According to BLYP+D3, antimony(III) selenide (space group Pnma, no. 62) has an E_f of -0.28 eV/atom. As measured, it has a formation enthalpy of -0.2645 eV/atom (orthorhombic, 298 K).
According to TPSS, Ge substituting for Al (next to 2 Ir and 6 Rh) in IrRh2Al3 (space group C2/m) (1 in 12) (remark: doubtful: it includes the strain energy of another functional's geometry) has a ΔE_sub of 1.76 eV.
According to DFT (r2SCAN), the (110) face of niobium(II) oxide (space group Pm-3m, no. 221) (slab thickness = 9.9 Å) (remark: doubtful: it includes the strain energy of another functional's geometry) has a surface energy γ of 2.68 J m⁻².
According to r2SCAN+D3(BJ)-ATM, a neutral S-site vacancy (site 1 of 4) in In2SeS (space group P1, no. 1) (pure-element reservoirs, 32-atom supercell) (remark: doubtful: it includes the strain energy of another functional's geometry) has an E_f of 2.80 eV.
According to DFT-PBEsol, the (001) face of FeCoP (space group Pnma, no. 62) (slab thickness = 9.7 Å) has an E_vac − EF of 4.63 eV.
At the DFT-PBEsol level, a neutral As antisite on the In site in a sheet of LuInAsCl (calculated in a cell of 36 atoms) (remark: doubtful) shows an electron affinity of 3.40 eV.
According to rev-vdW-DF2, ScGeSbTe4 (space group R3m) has a mean atomic volume of 29.8 A^3/atom.
At the DFT-PBE level, GaAlS3 (space group C2/m, no. 12) shows a calculated bandgap of 1.31 eV.